Calculated properties

r2SCAN on HSE06 geometries gives Nb on Si's site in 4H-SiC (space group P63mc) (4H polytype, charge -1, spin 1, on the quasi-cubic site of Si, about C3v symmetry, nucleus: Nb with 5 C at 2.08 to 2.78 Å, part of the defect and with the most spin) a local spin population from Voronoi analysis of 1.235 electrons.
DD-PBE0 on HSE06 geometries predicts that a F dopant on an O site next to a F dopant on an O site in o-HfO2 (space group Pca21) (charge -1, spin 1/2, on the O site with 3 Hf at a mean 2.10 Å and the O site with 4 Hf at a mean 2.18 Å, about C1 symmetry, nucleus: Hf with 6 O at 2.13 to 2.23 Å and 1 F at 2.30 Å, 3.31 Å from the atom with the most spin) (remark: this charge is never the stable one; the electron may be partly the host's own) has a local spin population from Voronoi analysis of 0.065 electrons.